Calculated properties

We ran r2SCAN on NaSrN [P42/mmc] and found that its magnetic moment is 0.0 μB/atom.

We ran r2SCAN+rVV10 on ReH3CO3 [Pmn21] and found that its magnetic moment is 0.0 μB/atom.

When monoclinic HfNa2TeO6 [P2_1/c] is calculated with HSE06, the magnetic moment is 0.0 μB/atom.

We ran r2SCAN on monoclinic Bi2Rh4SbAs [Pm] and found that its magnetic moment is 0.0 μB/atom.

When monoclinic TaAgCl7 [P2_1/m] is calculated with r2SCAN+rVV10 (remark: the magnetic order is undecided), the magnetic moment is 0.1 μB/atom.

When orthorhombic Os3As2P4 [Pnnm] is calculated with r2SCAN, the magnetic moment is 0.0 μB/atom.

We ran r2SCAN+U on monoclinic Rb3NiO6 [C2/c] and found that its magnetic moment is 0.3 μB/atom.

We ran r2SCAN on Rb3CrSe4 [Fmm2] and found that its magnetic moment is 0.1 μB/atom.

We ran r2SCAN+rVV10 on rhombohedral rubidium hexafluorophosphate (RbPF6) [R-3] and found that its magnetic moment is 0.0 μB/atom.

We ran r2SCAN on rhombohedral ordered Sn0.75Ge1.25O3 [R3] and found that its magnetic moment is 0.0 μB/atom.

We ran PBE on tetragonal VBaNaS4 [I-4] and found that its magnetic moment is 0.0 μB/atom.

When tetragonal Al2TeSe4 [I4/m] is calculated with r2SCAN+rVV10, the magnetic moment is 0.0 μB/atom.